Calculated properties

compound  symmetry  system  functional  remark  result
tetragonal Sr2Pd  #140  -  HSE12s  -  electronic density of states near the Fermi level (within about 0.2 eV) 0.444 states/eV per atom
tetragonal Nb2Co2In  #127  (100)-oriented surface, t_film = 7.0 Å  r2SCAN  -  electronic density of states near the Fermi level (within about 0.2 eV) 0.867 states/eV per atom
In2SbSe  P4/mmm  (110) surface, 8.9 Å film  r2SCAN+D4+SOC  doubtful  electronic density of states near the Fermi level (within about 0.2 eV) 0.235 states/eV per atom
cubic PtPS  #198  (001)-oriented surface, t_film = 5.8 Å  TM  -  electronic density of states near the Fermi level (within about 0.2 eV) 0.401 states/eV per atom
monoclinic MoAs2  #12  (010)-oriented surface, t_film = 6.6 Å  r2SCAN  -  electronic density of states near the Fermi level (within about 0.2 eV) 0.647 states/eV per atom
tetragonal Y4AuAl3  #123  (110)-oriented surface, t_film = 10.1 Å  r2SCAN  -  electronic density of states near the Fermi level (within about 0.2 eV) 0.615 states/eV per atom
orthorhombic ZrIr6Al5  #65  (010)-oriented surface, t_film = 12.5 Å  PBEsol  -  electronic density of states near the Fermi level (within about 0.2 eV) 0.555 states/eV per atom
tetragonal CaY2Ru  #123  (110)-oriented surface, t_film = 9.6 Å  HISS  -  electronic density of states near the Fermi level (within about 0.2 eV) 0.743 states/eV per atom
Ta3Mo2Fe  P4/mmm  -  PBEsol  -  electronic density of states near the Fermi level (within about 0.2 eV) 0.676 states/eV per atom; spin polarization ratio near the Fermi energy 16.32 %; Hill shear modulus 85.19 GPa; Hill Young's modulus EH 228.8 GPa; elastic modulus C11 392.8 GPa; elastic modulus C12 177.0 GPa
trigonal CaScPt2Ga2  #164  (11-20)-oriented surface, t_film = 8.7 Å  optB88-vdW  -  electronic density of states near the Fermi level (within about 0.2 eV) 0.708 states/eV per atom
Sc2RuGeSi  C2/m  (010) surface, 4.0 Å film  r2SCAN  -  electronic density of states near the Fermi level (within about 0.2 eV) 0.838 states/eV per atom
tetragonal W5Ir4Ni  #123  (101)-oriented surface, t_film = 10.8 Å  r2SCAN  -  electronic density of states near the Fermi level (within about 0.2 eV) 0.691 states/eV per atom